Computed values

According to RPBE//rev-vdW-DF2, the loss of one H atom from adsorbed BH₃ to the Mo(110) surface, leaving BH₂* and H*, at a (CH₃)₃CN precoverage of 2.9 per nm² (1.75 nm² cell) (remark: the barrier may be too high, as the path starts above the reactants' lowest state; the clean surface's cell may differ in width) has a change in transition-state energy from the clean surface, with both energies relative to the gas of 0.34 eV. According to transition-state theory on ωB97M-V//r2SCAN+rVV10, the ligand transfer F* + TiCl4 → Cl* + TiFCl3, which hands Cl to a top La atom (originally bonded to 9 F) on (0001) LaF₃ (1.33 nm² cell) (remark: r2SCAN+rVV10 missed its lab check on barriers; a higher saddle may lie on the way; other bonds change too; the products lie above the transition state; the saddle may be that of another motion) has a log10 k_ads→TS (s⁻¹) at 150 °C, adsorbed state as reactant of 7.3, a log10 k_ads→TS (s⁻¹) at 250 °C, adsorbed state as reactant of 8.2 and a log10 k_ads→TS (s⁻¹) at 350 °C, adsorbed state as reactant of 8.9. At the LAK ΔSCF on r2SCAN geometries level, a Ga atom (neighbours O at 1.81, 1.83 and 1.94 Å; H at 1.58 Å; nearest metal Zn at 3.06 Å; 1.58 Å from the defect) at an O vacancy holding one H (charge -1; as H on metal; the missing O was bonded to 1 In, 1 Ga and 1 Zn; nearest metals Zn at 1.6 Å, Ga at 2.0 Å, In at 2.5 Å, Ga at 3.2 Å and Zn at 3.7 Å) in low-density amorphous structure of InGaZnO₄ at 4.75 grams per cubic centimetre (remark: not checked against measurements; a learned potential made the glass; metals trap two of the electrons, and in HSE06 such forms are almost never as stable as charge +1; without the cell's charged background, about 0.2 eV higher per unit of positive charge) shows a Ga 2p core-level shift (CLS) from the mean Ga binding energy in the pristine film of -0.02 eV. At the HSE06 level, an O vacancy in a stack of amorphous Al2O3 between W(110) electrodes with 6.2 more O per nm² (1.4 Å from the electrode's outer plane at interface 2, at a site bonded to 1 Al + 3 W, 8.8×10¹³ per cm²) (remark: one site in one model; only its sign was checked against measurements) shows a change in the barrier to electrons at the gate electrode (positive when the effective work function goes up) of -0.02 eV.